Relaxed structures from a DFT study of these cases:
- an O vacancy with added H near the interface of HfO2/SiO2 on Si(001) (model 2)
- an O vacancy near the interface of HfO2/SiO2 on Si(001) (model 2)

They can include metastable forms and reference structures, such as a clean host or a free molecule. Learned potentials proposed many of the starting structures, and made any amorphous part.

A periodic cell (H5Hf33O129Si122, net moment 1 μB), relaxed in r2SCAN:
289
Lattice="10.8885 0 0 0 10.8885 0 -0.2638 -0.329 39.0348" pbc="T T T"
O 7.951 7.978 0.18
O 2.744 8.058 0.238
O 2.664 2.567 0.337
Si 9.022 9.168 0.54
Si 7.352 1.619 0.622
Si 1.652 6.884 0.575
Si 1.572 1.415 0.721
Si 8.971 3.429 0.704
Si 6.839 6.872 0.662
Si 3.846 9.18 0.722
Si 3.745 3.705 0.778
Si 10.777 8.014 1.715
Si 5.462 2.516 1.837
Si 10.769 2.522 1.943
Si 8.026 5.228 1.892
Si 2.671 10.717 2.021
Si 8.092 10.75 2.025
Si 2.619 5.304 2.05
Si 5.368 8.023 2.066
Si 9.463 6.628 3.181
Si 1.218 9.328 3.246
Si 4.091 1.196 3.294
Si 1.206 3.933 3.325
Si 6.693 3.908 3.307
Si 9.516 1.139 3.376
Si 4.021 6.62 3.389
Si 6.699 9.424 3.384
Si 8.094 2.544 4.648
Si 2.662 2.565 4.617
Si 2.602 8 4.649
Si 8.114 7.99 4.611
Si 5.363 5.241 4.715
Si 10.761 5.304 4.662
Si 5.347 10.746 4.747
Si 10.84 10.665 4.713
Si 1.327 1.182 6.004
Si 9.428 3.918 6.024
Si 1.262 6.636 6.022
Si 6.75 6.632 6.005
Si 9.445 9.323 6.044
Si 3.961 9.353 6.039
Si 6.739 1.213 6.053
Si 3.986 3.899 6.055
Si 10.828 2.545 7.346
Si 5.375 2.559 7.414
Si 2.624 5.282 7.388
Si 8.079 5.274 7.393
Si 5.359 7.981 7.359
Si 10.807 7.974 7.407
Si 2.636 10.721 7.412
Si 8.082 10.71 7.388
Si 9.462 1.191 8.721
Si 1.273 3.907 8.736
Si 4 6.638 8.749
Si 6.711 9.337 8.736
Si 4.016 1.184 8.754
Si 6.733 3.929 8.78
Si 9.438 6.619 8.762
Si 1.269 9.348 8.764
Si 2.659 2.563 10.085
Si 8.135 2.562 10.109
Si 10.785 5.243 10.107
Si 5.357 5.29 10.126
Si 2.652 8.008 10.128
Si 8.077 7.989 10.11
Si 5.359 10.692 10.101
Si 10.763 10.688 10.098
Si 1.269 1.175 11.37
Si 6.767 1.155 11.401
Si 1.25 6.622 11.431
Si 4.02 3.905 11.478
Si 9.471 3.909 11.542
Si 6.721 6.653 11.493
Si 9.402 9.345 11.509
Si 4.013 9.37 11.52
Si 0.002 2.482 12.816
Si 5.445 2.497 12.756
Si 2.615 5.287 12.783
Si 10.782 7.958 12.824
Si 2.586 10.773 12.787
Si 8.05 5.282 12.875
Si 5.411 8.036 12.894
Si 8.027 10.719 12.875
Si 3.989 1.248 14.107
Si 3.987 6.644 14.133
Si 1.248 9.371 14.132
Si 9.471 1.163 14.167
Si 1.379 3.836 14.182
Si 6.718 3.842 14.215
Si 9.394 6.661 14.255
Si 6.667 9.447 14.379
Si 4.946 4.892 15.326
Si 10.581 4.941 15.324
Si 3.358 3.12 15.408
Si 2.812 8.212 15.422
Si 8.368 2.723 15.521
Si 10.578 10.47 15.499
Si 8.296 8.286 15.642
Si 4.9 10.578 15.611
O 9.444 3.902 15.855
O 3.871 9.345 15.981
O 9.467 9.368 16.053
H 0.32 0.188 16.703
O 0.502 5.352 16.655
O 2.072 7.515 16.693
H 5.257 5.21 16.75
O 5.098 0.507 17.031
O 8.01 2.055 16.959
O 3.647 2.722 17.001
O 7.648 7.778 17.089
Si 1.184 6.475 17.534
Si 4.612 1.8 17.917
O -0.023 7.282 18.236
Si 7.543 1.799 18.494
O 5.999 2.406 18.547
Si 7.459 8.634 18.483
O 2.119 5.624 18.561
H 7.461 0.345 18.715
O 3.608 1.513 19.184
O 3.554 7.657 19.17
O 6.189 8.123 19.414
O 8.766 8.377 19.447
O 4.416 10.051 19.512
O 8.638 2.37 19.557
Si 10.295 7.813 19.637
Si 2.995 6.246 19.748
Si 4.703 8.524 19.92
O 4.26 5.383 20.214
Si 3.677 0.36 20.282
O 0.501 8.74 20.317
O 10.589 3.855 20.625
O 9.968 6.538 20.638
Si 9.689 2.502 20.819
O 2.226 -0.139 20.899
O 10.716 1.186 20.942
O 6.859 5.709 20.877
O 1.966 6.527 20.991
Si 5.411 5.163 21.329
O 4.261 8.365 21.488
O 4.515 0.754 21.594
O 5.417 3.597 21.694
Hf 1.915 8.524 21.742
O 6.932 10.468 21.693
Hf 8.28 6.697 21.787
Si 1.006 0.567 21.867
Hf 0.292 5.28 21.905
O 8.815 2.506 22.196
O 9.119 8.665 22.226
Si 5.686 0.25 22.542
Si 7.718 9.394 22.645
O 6.836 7.991 22.669
O 0.661 10.052 22.665
O 5.078 5.817 22.83
O 1.666 1.61 22.866
O 9.231 5.464 22.929
O 0.56 7.398 23.025
O 0.03 3.735 23.121
O 2.082 5.04 23.213
O 6.139 1.52 23.457
Hf 5.396 3.515 23.639
Hf 4.919 7.757 23.648
O 2.904 8.232 23.55
O 5.41 10.025 23.723
Hf 9.136 3.376 23.948
O 8.186 10.139 24.008
Hf 1.654 3.179 24.135
Hf 10.354 8.926 24.06
O 3.701 2.728 24.332
O 7.196 4.006 24.272
Hf 1.959 6.606 24.526
O 8.946 7.79 25.013
Hf 6.722 0.392 25.228
O -0.09 2.436 25.241
O 3.823 6.59 25.205
O 8.286 1.891 25.286
O 6.161 7.519 25.313
O 0.638 5.282 25.396
O 0.106 10.314 25.42
O 0.651 7.885 25.664
O 5.206 4.352 25.86
O 9.096 4.507 25.938
O 5.846 1.938 26.148
O 2.084 3.399 26.149
Hf 9.953 6.372 26.142
Hf 9.826 0.866 26.297
Hf 3.923 2.68 26.445
Hf 7.173 3.603 26.395
Hf 7.467 8.563 26.511
O 5.742 10.029 26.46
O 8.241 10.479 26.518
Hf 5.166 6.268 26.765
Hf 0.252 3.744 27.038
O 3.31 0.887 27.197
Hf 1.226 9.468 27.166
O 3.1 8.732 27.298
O 6.849 5.234 27.533
O 8.937 7.552 27.521
O 9.745 2.36 27.696
O 0.055 0.067 27.897
O -0.164 5.586 27.889
O 6.211 7.761 27.886
Hf 4.527 10.069 28.15
O 3.811 6.109 28.241
O 7.25 2.795 28.301
O 3.866 3.379 28.349
O 1.138 2.702 28.518
O 0.755 8.081 28.519
O 6.472 10.065 29.106
Hf 2.836 1.713 29.163
Hf 2.728 7.614 29.245
O 2.372 10.253 29.195
Hf 9.927 7.138 29.315
O 4.654 0.833 29.365
Hf 10.486 1.391 29.449
Hf 7.17 4.487 29.526
O 8.614 0.721 29.605
Hf 6.622 1.264 29.558
O 4.414 8.573 29.68
O 8.871 5.451 29.757
Hf 6.363 8.077 29.947
Hf 4.105 4.659 30.006
O 5.897 5.982 29.997
O 8.506 8.38 30.121
O 5.675 3.16 30.268
O 1.419 1.248 30.524
O 2.689 5.955 30.505
O 2.909 3.165 30.832
O 10.49 10.418 30.79
O 10.463 2.857 31.038
O -0.161 6.452 31.016
O 1.867 8.212 31.054
Hf 1.624 10.183 31.181
Hf 8.513 10.285 31.232
O 7.851 3.809 31.377
O 7.042 1.1 31.495
Hf 9.695 4.727 31.577
O 6.739 9.224 31.685
Hf 1.358 2.709 32.03
O 3.375 10.421 32.045
O 4.934 4.689 32.144
Hf 1.563 6.527 32.244
Hf 6.164 2.847 32.323
O 0.807 4.585 32.485
O 5.433 7.377 32.531
O 1.107 0.714 32.914
O 4.754 1.573 32.935
Si 4.762 5.985 33.132
Si 6.178 8.711 33.126
O 8.855 10.328 33.207
Si 4.191 0.117 33.3
O 9.007 5.4 33.285
O 3.205 6.267 33.343
O 0.597 7.615 33.583
O 5.252 9.862 33.776
O 7.406 8.411 34.148
O 6.613 3.341 34.172
Si 1.655 0.907 34.425
O 1.581 2.606 34.375
O 5.63 5.774 34.47
O 3.141 0.332 34.56
Si 8.551 9.523 34.579
Si 9.252 5.159 34.852
O 10.191 3.819 34.997
Si 0.052 7.653 35.087
Si 6.42 4.558 35.192
O 9.917 8.906 35.216
Si 0.802 3.567 35.519
O 10.061 6.368 35.522
O 0.739 0.392 35.638
O 1.642 4.902 35.741
O 7.889 5.009 35.697
O 7.898 10.387 35.805
O 1.349 7.552 36.097
O 5.497 4.257 36.484
Si 1.941 6.169 36.728
O 0.732 2.664 36.859
O 3.558 6.18 36.915
Si 0.222 1.127 36.997
O 9.51 1.083 37.093
Si 8.342 -0.03 37.282
Si 4.689 5.179 37.531
O 7.11 0.663 38.104
O 1.157 5.874 38.135
O 8.987 9.636 38.158
O 0.847 0.447 38.316
H 9.085 3.491 38.355
O 3.932 4.106 38.449
O 5.76 6.051 38.375
H 4.215 9.445 38.55

A periodic cell (H5Hf33O129Si122, net moment 1 μB), relaxed in r2SCAN:
289
Lattice="10.8885 0 0 0 10.8885 0 -0.2638 -0.329 39.0348" pbc="T T T"
O 7.948 7.988 0.176
O 2.741 8.068 0.231
O 2.66 2.576 0.334
Si 9.02 9.178 0.537
Si 7.35 1.629 0.616
Si 1.651 6.893 0.57
Si 1.569 1.425 0.72
Si 8.968 3.439 0.698
Si 6.837 6.882 0.659
Si 3.842 9.19 0.716
Si 3.742 3.713 0.775
Si 10.775 8.023 1.71
Si 5.459 2.525 1.833
Si 10.765 2.533 1.939
Si 8.024 5.238 1.888
Si 2.616 5.314 2.046
Si 2.668 10.726 2.018
Si 8.089 10.761 2.02
Si 5.364 8.034 2.06
Si 9.46 6.639 3.177
Si 1.214 9.338 3.242
Si 4.088 1.206 3.29
Si 1.203 3.944 3.32
Si 6.689 3.918 3.302
Si 9.512 1.15 3.372
Si 4.017 6.631 3.384
Si 6.695 9.436 3.378
Si 2.658 2.576 4.612
Si 8.09 2.555 4.644
Si 2.598 8.01 4.645
Si 8.11 8.003 4.605
Si 5.36 5.252 4.71
Si 10.758 5.315 4.657
Si 10.836 10.676 4.708
Si 5.343 10.756 4.743
Si 1.322 1.194 5.999
Si 6.735 1.225 6.048
Si 3.981 3.911 6.049
Si 9.424 3.93 6.019
Si 1.258 6.647 6.017
Si 6.746 6.646 5.999
Si 9.44 9.336 6.039
Si 3.957 9.365 6.034
Si 10.823 2.557 7.341
Si 5.37 2.571 7.407
Si 2.62 5.293 7.384
Si 8.075 5.289 7.386
Si 5.354 7.993 7.354
Si 10.802 7.986 7.4
Si 2.631 10.733 7.406
Si 8.077 10.722 7.384
Si 4.011 1.196 8.746
Si 9.456 1.205 8.716
Si 1.268 3.919 8.733
Si 3.995 6.65 8.746
Si 6.706 9.35 8.731
Si 6.727 3.945 8.77
Si 9.433 6.633 8.757
Si 1.263 9.36 8.756
Si 2.654 2.574 10.079
Si 8.13 2.584 10.099
Si 5.354 5.301 10.121
Si 10.78 5.258 10.102
Si 2.644 8.02 10.122
Si 8.07 8.001 10.105
Si 5.352 10.705 10.094
Si 10.757 10.7 10.09
Si 1.263 1.184 11.363
Si 6.759 1.18 11.386
Si 1.242 6.636 11.429
Si 4.016 3.916 11.472
Si 9.466 3.927 11.539
Si 6.718 6.662 11.49
Si 4.004 9.383 11.51
Si 9.397 9.359 11.501
Si 2.579 -0.105 12.782
Si -0.002 2.494 12.806
Si 5.439 2.51 12.754
Si 2.61 5.297 12.777
Si 10.771 7.971 12.823
Si 8.05 5.3 12.881
Si 5.399 8.046 12.881
Si 8.023 10.749 12.851
Si 3.979 1.26 14.103
Si 3.978 6.654 14.13
Si 1.24 9.383 14.128
Si 9.466 1.182 14.157
Si 1.375 3.844 14.175
Si 6.714 3.855 14.213
Si 9.385 6.688 14.27
Si 6.65 9.484 14.335
Si 4.94 4.903 15.323
Si 10.582 4.953 15.321
Si 3.357 3.127 15.414
Si 2.794 8.215 15.421
Si 8.366 2.738 15.52
Si 10.573 10.492 15.492
Si 8.268 8.355 15.611
Si 4.887 10.579 15.596
O 9.438 3.922 15.855
O 3.861 9.344 15.967
O 9.46 9.395 16.046
O 0.54 5.327 16.643
H 0.319 0.216 16.691
H 5.254 5.228 16.746
O 2.052 7.526 16.7
O 5.088 0.491 17.022
O 8.01 2.07 16.956
O 3.67 2.724 17.003
O 7.495 7.927 17.006
Si 1.214 6.441 17.539
Si 4.615 1.778 17.919
O -0.001 7.177 18.298
Si 7.553 1.734 18.48
O 2.193 5.598 18.535
H 7.492 0.279 18.645
O 6.01 2.342 18.568
Si 7.485 7.575 18.59
O 3.595 1.504 19.18
O 3.492 7.705 19.209
O 6.155 8.118 19.381
O 8.756 8.304 19.363
O 4.444 10.062 19.531
O 8.635 2.296 19.564
Si 3.009 6.249 19.749
Si 10.277 7.759 19.664
Si 4.698 8.53 19.928
O 4.321 5.455 20.213
Si 3.677 0.36 20.288
O 0.467 8.714 20.331
O 10.56 3.843 20.612
O 9.939 6.518 20.713
Si 9.676 2.478 20.824
O 2.227 -0.16 20.895
O 10.724 1.18 20.973
O 6.9 5.729 20.968
O 1.956 6.486 20.982
Si 5.427 5.196 21.365
O 4.277 8.365 21.502
O 4.503 0.77 21.605
O 5.405 3.626 21.707
Hf 1.908 8.502 21.727
O 6.918 10.471 21.697
Si 1.02 0.549 21.878
Hf 0.303 5.234 21.911
Hf 8.31 6.68 21.938
O 8.797 2.502 22.199
O 9.116 8.667 22.221
Si 5.676 0.255 22.547
Si 7.72 9.407 22.641
O 6.839 8.006 22.706
O 0.669 10.03 22.666
O 1.703 1.567 22.886
O 5.072 5.84 22.858
O 9.291 5.421 23.028
O 0.559 7.383 23.023
O 0.055 3.653 23.085
O 2.083 5.015 23.216
O 6.145 1.522 23.459
O 2.891 8.22 23.542
Hf 5.406 3.503 23.651
Hf 4.91 7.775 23.66
O 5.398 10.037 23.735
Hf 9.159 3.354 23.955
O 8.197 10.151 24.001
Hf 1.668 3.151 24.138
Hf 10.367 8.921 24.063
O 3.711 2.713 24.34
O 7.21 3.999 24.274
Hf 1.956 6.593 24.522
O 8.944 7.771 24.985
Hf 6.727 0.386 25.23
O -0.082 2.42 25.247
O 3.813 6.599 25.22
O 8.291 1.881 25.295
O 6.16 7.511 25.322
O 0.629 5.263 25.38
O 0.114 10.304 25.426
O 0.65 7.871 25.662
O 5.21 4.349 25.855
O 9.101 4.484 25.955
O 5.851 1.935 26.146
Hf 9.949 6.356 26.126
O 2.09 3.396 26.152
Hf 9.829 0.854 26.305
Hf 7.18 3.596 26.397
Hf 3.928 2.675 26.452
Hf 7.465 8.553 26.514
O 5.748 10.024 26.465
O 8.247 10.464 26.517
Hf 5.165 6.261 26.768
Hf 0.255 3.736 27.04
O 3.316 0.883 27.202
Hf 1.232 9.46 27.172
O 3.105 8.728 27.303
O 6.849 5.226 27.534
O 8.946 7.544 27.506
O 9.75 2.349 27.701
O 0.059 0.056 27.903
O -0.154 5.584 27.877
O 6.216 7.753 27.892
O 3.816 6.103 28.249
Hf 4.531 10.064 28.156
O 7.254 2.787 28.303
O 3.872 3.375 28.354
O 1.142 2.696 28.521
O 0.761 8.074 28.522
O 6.476 10.061 29.11
Hf 2.84 1.708 29.168
O 2.375 10.248 29.198
Hf 9.931 7.126 29.305
Hf 2.733 7.608 29.25
O 4.658 0.829 29.371
Hf 10.49 1.385 29.453
Hf 7.174 4.479 29.526
O 8.619 0.715 29.608
Hf 6.626 1.258 29.563
O 8.882 5.435 29.748
O 4.418 8.568 29.685
Hf 4.11 4.654 30.012
O 5.904 5.976 30.001
Hf 6.366 8.068 29.953
O 8.51 8.369 30.114
O 5.68 3.155 30.272
O 1.423 1.243 30.528
O 2.693 5.95 30.51
O 2.912 3.16 30.835
O 10.495 10.412 30.792
O 10.467 2.852 31.041
O -0.156 6.447 31.01
O 1.874 8.208 31.057
Hf 1.627 10.178 31.186
Hf 8.517 10.277 31.231
O 7.856 3.807 31.378
O 7.047 1.095 31.499
Hf 9.7 4.723 31.576
O 6.746 9.217 31.687
Hf 1.361 2.705 32.034
O 3.38 10.42 32.047
O 4.936 4.686 32.147
Hf 1.564 6.524 32.246
Hf 6.17 2.843 32.326
O 0.809 4.582 32.485
O 5.435 7.374 32.532
O 1.11 0.71 32.917
O 4.759 1.57 32.939
Si 4.764 5.982 33.134
Si 6.181 8.706 33.128
O 8.859 10.324 33.206
Si 4.195 0.114 33.302
O 9.011 5.402 33.282
O 3.207 6.265 33.344
O 0.596 7.618 33.579
O 5.256 9.858 33.777
O 6.617 3.339 34.175
O 7.409 8.408 34.151
Si 1.659 0.905 34.428
O 1.585 2.605 34.375
O 5.633 5.773 34.47
O 3.145 0.329 34.563
Si 8.553 9.523 34.579
Si 9.256 5.16 34.849
O 10.194 3.82 34.992
Si 0.055 7.655 35.084
Si 6.424 4.558 35.194
O 9.919 8.907 35.217
Si 0.806 3.568 35.517
O 10.065 6.368 35.519
O 0.742 0.392 35.64
O 1.645 4.904 35.738
O 7.893 5.01 35.695
O 7.898 10.391 35.801
O 1.353 7.554 36.091
O 5.502 4.259 36.486
Si 1.944 6.172 36.724
O 0.734 2.667 36.858
O 3.561 6.184 36.908
Si 0.221 1.131 36.997
O 9.509 1.09 37.086
Si 8.341 -0.023 37.278
Si 4.691 5.184 37.528
O 7.109 0.672 38.098
O 1.159 5.88 38.13
O 8.986 9.645 38.155
O 0.843 0.452 38.317
H 9.081 3.501 38.349
O 3.93 4.113 38.445
O 5.76 6.058 38.371
H 4.211 9.458 38.546

A periodic cell (H5Hf33O129Si122, charge -1), relaxed in r2SCAN:
289
Lattice="10.8885 0 0 0 10.8885 0 -0.2638 -0.329 39.0348" pbc="T T T"
O 7.949 7.993 0.18
O 2.744 8.073 0.237
O 2.662 2.58 0.338
Si 9.023 9.182 0.544
Si 7.352 1.633 0.623
Si 1.653 6.898 0.578
Si 1.571 1.429 0.726
Si 8.97 3.444 0.705
Si 6.838 6.887 0.664
Si 3.845 9.195 0.725
Si 3.743 3.718 0.783
Si 10.777 8.028 1.718
Si 5.461 2.53 1.838
Si 10.768 2.538 1.946
Si 8.026 5.244 1.893
Si 2.67 10.732 2.026
Si 8.091 10.765 2.027
Si 2.618 5.319 2.054
Si 5.367 8.039 2.067
Si 9.461 6.644 3.184
Si 1.216 9.344 3.249
Si 4.09 1.212 3.298
Si 1.204 3.949 3.328
Si 6.691 3.924 3.308
Si 9.515 1.155 3.378
Si 4.02 6.637 3.391
Si 6.697 9.441 3.386
Si 2.661 2.582 4.62
Si 8.092 2.561 4.649
Si 8.113 8.008 4.614
Si 5.362 5.258 4.716
Si 10.76 5.321 4.665
Si 2.601 8.016 4.651
Si 10.839 10.682 4.715
Si 5.346 10.763 4.75
Si 1.325 1.2 6.006
Si 9.426 3.935 6.025
Si 1.261 6.655 6.024
Si 6.749 6.65 6.007
Si 9.444 9.342 6.047
Si 3.959 9.371 6.04
Si 6.738 1.233 6.054
Si 3.984 3.917 6.057
Si 10.826 2.564 7.348
Si 5.373 2.578 7.416
Si 2.622 5.301 7.39
Si 8.079 5.293 7.393
Si 5.357 8.001 7.361
Si 10.806 7.993 7.409
Si 2.634 10.739 7.413
Si 8.081 10.731 7.389
Si 9.46 1.213 8.725
Si 1.27 3.927 8.739
Si 6.71 9.36 8.735
Si 4.012 1.203 8.754
Si 6.733 3.949 8.78
Si 9.436 6.638 8.761
Si 3.996 6.658 8.751
Si 1.268 9.369 8.767
Si 2.652 2.581 10.085
Si 8.134 2.586 10.113
Si 5.358 5.311 10.123
Si 10.781 5.263 10.109
Si 2.649 8.028 10.132
Si 8.075 8.011 10.105
Si 5.357 10.714 10.101
Si 10.762 10.711 10.102
Si 1.26 1.2 11.38
Si 6.765 1.179 11.402
Si 1.245 6.642 11.434
Si 4.022 3.921 11.469
Si 6.721 6.678 11.488
Si 4.012 9.392 11.52
Si 9.4 9.365 11.506
Si 9.468 3.934 11.552
Si 2.588 -0.092 12.786
Si -0.01 2.502 12.833
Si 5.448 2.527 12.757
Si 2.619 5.301 12.769
Si 10.775 7.981 12.828
Si 8.043 5.313 12.875
Si 5.413 8.058 12.891
Si 8.027 10.739 12.868
Si 3.993 1.272 14.102
Si 3.988 6.656 14.117
Si 1.245 9.398 14.129
Si 9.437 1.191 14.178
Si 1.397 3.858 14.177
Si 6.726 3.869 14.213
Si 9.381 6.692 14.265
Si 6.664 9.477 14.372
Si 4.951 4.914 15.324
Si 10.589 4.963 15.299
Si 3.369 3.134 15.422
Si 2.814 8.224 15.399
Si 10.579 10.514 15.491
Si 8.338 2.738 15.56
Si 4.898 10.603 15.611
Si 8.293 8.338 15.655
O 9.48 3.889 15.772
O 3.877 9.351 15.949
O 9.485 9.399 16.045
O 0.483 5.379 16.644
H 0.337 0.233 16.684
H 5.27 5.247 16.742
O 2.096 7.513 16.677
O 5.075 0.503 17.03
O 7.943 2.134 16.993
O 3.648 2.719 16.998
O 7.631 7.908 17.111
Si 1.182 6.494 17.515
Si 4.642 1.813 17.934
O -0.011 7.339 18.201
H 7.387 10.141 18.325
Si 7.577 3.061 18.44
Si 7.487 8.696 18.532
O 5.964 2.408 18.601
O 2.088 5.633 18.558
O 3.575 1.489 19.165
O 3.595 7.612 19.164
O 6.21 8.165 19.419
O 8.771 8.342 19.491
O 4.39 10.025 19.511
O 8.616 2.207 19.566
Si 10.316 7.809 19.625
Si 2.99 6.222 19.743
Si 4.715 8.511 19.919
O 4.215 5.314 20.221
Si 3.678 0.355 20.269
O 0.512 8.733 20.325
O 10.01 6.511 20.599
O 10.593 3.78 20.653
Si 9.658 2.415 20.778
O 2.244 -0.164 20.927
O 10.723 1.125 20.941
O 6.809 5.743 20.864
O 1.97 6.518 20.992
Si 5.393 5.134 21.312
O 4.272 8.336 21.487
O 4.528 0.746 21.579
O 5.446 3.574 21.689
Hf 8.281 6.702 21.698
Hf 1.928 8.51 21.741
O 6.948 10.456 21.71
Si 1.01 0.54 21.87
Hf 0.278 5.236 21.863
O 8.851 2.434 22.217
O 9.123 8.657 22.244
Si 5.692 0.245 22.534
O 6.838 7.966 22.656
Si 7.712 9.37 22.661
O 0.679 10.027 22.686
O 9.187 5.447 22.847
O 5.055 5.776 22.829
O 1.648 1.6 22.872
O 0.565 7.378 23.031
O 0.013 3.777 23.179
O 2.092 5.01 23.209
O 6.13 1.512 23.468
O 2.913 8.207 23.55
Hf 5.39 3.524 23.628
Hf 4.923 7.732 23.628
O 5.404 10.016 23.715
Hf 9.112 3.345 23.923
Hf 10.364 8.893 24.045
O 8.154 10.09 24.048
Hf 1.645 3.159 24.136
O 3.704 2.724 24.338
O 7.186 3.997 24.285
Hf 1.964 6.573 24.508
O 8.955 7.757 25.015
Hf 6.704 0.379 25.228
O -0.096 2.409 25.248
O 3.823 6.569 25.209
O 8.275 1.875 25.293
O 6.161 7.501 25.301
O 0.658 5.271 25.426
O 0.091 10.288 25.422
O 0.66 7.866 25.668
O 5.207 4.342 25.877
O 9.101 4.491 25.946
Hf 9.961 6.352 26.146
O 5.847 1.922 26.18
O 2.076 3.363 26.154
Hf 9.818 0.847 26.295
Hf 3.927 2.681 26.442
Hf 7.177 3.587 26.397
Hf 7.487 8.551 26.477
O 5.73 10.011 26.457
O 8.229 10.472 26.537
Hf 5.172 6.263 26.757
Hf 0.245 3.724 27.033
Hf 1.211 9.439 27.143
O 3.318 0.885 27.211
O 3.094 8.739 27.301
O 6.853 5.222 27.538
O 8.951 7.551 27.518
O 9.742 2.337 27.701
O 0.057 0.044 27.897
O -0.172 5.566 27.904
O 6.24 7.752 27.87
Hf 4.523 10.08 28.144
O 3.821 6.117 28.247
O 7.26 2.791 28.315
O 3.86 3.384 28.353
O 1.133 2.69 28.523
O 0.763 8.068 28.523
O 6.474 10.072 29.105
Hf 2.84 1.716 29.165
Hf 2.737 7.623 29.247
O 2.384 10.245 29.218
Hf 9.934 7.127 29.307
O 4.657 0.837 29.378
Hf 10.494 1.376 29.445
Hf 7.169 4.487 29.525
O 8.618 0.717 29.624
Hf 6.625 1.262 29.563
O 4.428 8.574 29.671
O 8.866 5.452 29.77
Hf 6.381 8.082 29.914
Hf 4.108 4.667 30.002
O 5.901 5.989 30.002
O 8.521 8.385 30.113
O 5.672 3.167 30.273
O 1.425 1.247 30.53
O 2.693 5.959 30.51
O 2.907 3.174 30.834
O 10.498 10.41 30.801
O 10.467 2.854 31.037
O -0.158 6.445 31.018
O 1.874 8.209 31.062
Hf 1.635 10.18 31.183
Hf 8.52 10.275 31.232
O 7.852 3.803 31.383
O 7.031 1.096 31.504
Hf 9.694 4.721 31.577
O 6.75 9.198 31.684
Hf 1.36 2.709 32.029
O 3.381 10.412 32.061
O 4.938 4.696 32.153
Hf 1.562 6.522 32.242
Hf 6.163 2.851 32.323
O 0.803 4.581 32.492
O 5.401 7.387 32.574
O 1.116 0.72 32.923
O 4.739 1.588 32.936
Si 6.178 8.712 33.13
Si 4.751 5.982 33.15
O 8.855 10.327 33.212
Si 4.197 0.125 33.305
O 9.007 5.397 33.289
O 3.19 6.243 33.362
O 0.593 7.614 33.583
O 5.277 9.887 33.778
O 6.612 3.332 34.181
O 7.405 8.411 34.157
Si 1.664 0.912 34.432
O 1.59 2.61 34.386
O 5.621 5.763 34.486
O 3.15 0.334 34.572
Si 8.55 9.524 34.582
Si 9.252 5.158 34.854
O 10.193 3.819 35.004
Si 0.051 7.653 35.086
Si 6.42 4.549 35.2
O 9.916 8.906 35.221
Si 0.806 3.57 35.524
O 10.06 6.368 35.526
O 0.748 0.397 35.645
O 1.643 4.906 35.749
O 7.89 5.005 35.701
O 7.899 10.391 35.809
O 1.349 7.556 36.096
O 5.505 4.253 36.5
Si 1.944 6.176 36.73
O 0.735 2.67 36.867
O 3.562 6.187 36.912
Si 0.225 1.133 37.001
O 9.513 1.091 37.091
Si 8.344 -0.021 37.283
Si 4.692 5.187 37.534
O 7.113 0.675 38.103
O 1.161 5.886 38.138
O 8.99 9.648 38.162
O 0.846 0.455 38.323
H 9.083 3.503 38.355
O 5.76 6.065 38.375
O 3.928 4.122 38.454
H 4.212 9.462 38.553
